Q: What does PBEsol+DMFT give for TaNiCo2 (space group No. 123)?
A: The maximum long-time d-shell magnetic moment in the paramagnetic phase is 0.246 μB, the maximum short-time (τ = 0) d-shell moment is 1.425 μB and the QP mass enhancement is 1.516.

Task: estimate the PBEsol+DMFT result for TiRe3S4Se4 (space group No. 156).
Answer: maximum long-time d-shell magnetic moment in the paramagnetic phase 0.115 μB, maximum short-time (τ = 0) d-shell moment 1.484 μB and QP mass enhancement 1.018

Task: estimate the GFN1-xTB (tight binding) result for B7NP6 (space group I-4m2) (+3% biaxial strain in the (001) plane).
Answer: harmonic average of the effective mass of holes over crystal directions 0.315 m_e, strain-induced change in total energy 21.10 meV per atom and average of the two in-plane principal stresses (tension taken as positive) 9.808 GPa

Task: estimate the rVV10 result for C6H14N2Te10 (space group P-1) (-1.6% uniaxial strain along [100]).
Answer: longest center-to-vertex distance in the H coordination polyhedron 1.733 Å and mean lateral strain ε_lat 0.476 %

Q: What does WC give for Sc4SiTe3 (space group No. 221)?
A: The density of states N(E) averaged over approximately E_F ± 0.2 eV is 0.451 states/eV per atom.

Task: estimate the HSE06+D3(BJ) result for Nb2WSe6 (space group No. 12) (remark: doubtful).
Answer: density of states N(E) averaged over approximately E_F ± 0.2 eV 0.188 states/eV per atom

Task: estimate the PBEsol result for Li2SnSe2Te (space group Cmc21) (at 0.5 GPa).
Answer: a 12.55 Å, b-axis length 7.301 Å, unit-cell parameter c 7.008 Å, calculated density 4.327 g/cm³, average nearest-neighbor distance 2.547 Å and average of the 4 shortest interatomic distances from the Li site 2.575 Å

Q: What does PBEsol give for Fe14AlPb (space group No. 65) (on the lattice of Fe14AlGe)?
A: The v_L (polycrystal) is 6.133 km s⁻¹, the transverse acoustic velocity v_T in polycrystalline form is 3.265 km s⁻¹ and the elastic-constant Debye temperature T_D is 487.2 K.

Q: What does HSE06+D3 give for C2H8FN4O4P (space group Cc) (-2.4% uniaxial strain along [001])?
A: The computed energy gap is 6.66 eV.

Task: estimate the optB86b-vdW+U+SOC result for UNCl (space group No. 129).
Answer: largest on-site spin moment 1.465 μB and magnitude of the largest atomic orbital magnetic moment 1.595 μB

Q: What does LDA give for Ta2C3 (space group No. 63)?
A: The computed energy gap is 0.00 eV.

Q: What does r2SCAN give for AlGaNAs (space group No. 25) (Pmm2 order with 22% unlike pairs)?
A: The density of states N(E) averaged over approximately E_F ± 0.4 eV is 0.126 states/eV per atom and the energy per atom referenced to the Pmm2-ordered phase with 44% unlike pairs is 2.235 meV per atom.

Q: What does TPSSh give for MgTa2S4 (space group No. 44) (at 16 GPa)?
A: The computed energy gap is 0.60 eV.

Q: What does PBEsol give for Nb3V5Ni (space group No. 44)?
A: The volume is 14.2 Å³ per atom.

Task: estimate the WC result for Mg3In2Ge3 (space group Immm) (remark: doubtful: it includes the strain energy of another functional's geometry).
Answer: formation energy per atom -0.07 eV atom⁻¹

Q: What does PBEsol give for 2H-BaNiO3 (space group No. 194) (-1% biaxial strain in the (11-20) plane) (remark: doubtful)?
A: The CBM effective mass is 1.28 m_e.

Q: What does rev-vdW-DF2 give for NbW3SSe7 (space group No. 156) (at 3 GPa)?
A: The volume is 19.5 Å³ per atom.

Task: estimate the r²SCAN+D3(BJ) result for ScOI (space group C2/m) (-1% biaxial strain in the (100) plane).
Answer: volume 22.0 Å³ per atom

Task: estimate the PBEsol result for Pb2LaTaO6 (space group No. 148).
Answer: computed minimum direct energy gap 2.746 eV

Task: estimate the PBEsol result for Pb2ZrTiO6 (space group Pmm2) (-1.5% biaxial strain in the (001) plane) (remark: without LO-TO splitting).
Answer: maximum zone-center phonon frequency (no LO-TO splitting) 734 cm^-1

Q: What does PBEsol0 give for AgIn4I5 (space group No. 166) (remark: without LO-TO splitting)?
A: The maximum zone-center phonon frequency (no LO-TO splitting) is 110 cm^-1.

Task: estimate the PET-OMat-S (machine-learned potential) result for Co6PdPt3Ni4 (space group P1).
Answer: K_0 166 GPa

Task: estimate the PBEsol result for Co2PtAl4 (space group No. 12) (R-3m order with 100% unlike pairs).
Answer: volume 13.4 Å³ per atom

Q: What does PBEsol+SOC give for ordered Sn0.125Ge0.625Si0.25 (space group No. 25) (remark: doubtful: it includes the strain energy of another functional's geometry)?
A: The formation energy per atom is 0.05 eV atom⁻¹.